First-principles data

- CsCl-type IrZr: DFT-r2SCAN N(E_F) 0.86 per eV per atom
- In3Ag3Y2Ca in Amm2: DFT-r2SCAN N(E_F) 0.48 per eV per atom
- In9Sc2Sr in P4/mmm: DFT-r2SCAN N(E_F) 0.50 per eV per atom
- Pt9PdCr2 in P4/mmm: DFT-r2SCAN N(E_F) 1.30 per eV per atom
- Zn2NiSc3 in P4/mmm: DFT-r2SCAN N(E_F) 0.67 per eV per atom
- Ga4Au3Sr2Si in P-4m2: DFT-r2SCAN N(E_F) 0.40 per eV per atom
- Ca4PdPt2Ag in R-3m: DFT-r2SCAN N(E_F) 0.26 per eV per atom
- AlNi9Ge2 in P4/mmm: DFT-r2SCAN N(E_F) 0.58 per eV per atom
- Pd6GaAl5 in Immm: DFT-r2SCAN N(E_F) 0.30 per eV per atom
- CoY7Se5 in Cmc21: DFT-r2SCAN N(E_F) 0.40 per eV per atom
- ordered Hf0.25Zr0.75C in Pm-3m: DFT-r2SCAN N(E_F) 0.12 per eV per atom
- ordered Ta2.5Nb0.5C2 in C2/m: DFT-r2SCAN N(E_F) 0.23 per eV per atom
- CuPt3Hf2 in P4mm: DFT-r2SCAN N(E_F) 0.28 per eV per atom
- Mg4IrSn in P-1: DFT-r2SCAN N(E_F) 0.34 per eV per atom
- AlTiSc in P63/mmc: DFT-r2SCAN N(E_F) 0.44 per eV per atom
- Cu2AgAu2Zn2 in C2/m: DFT-r2SCAN N(E_F) 0.23 per eV per atom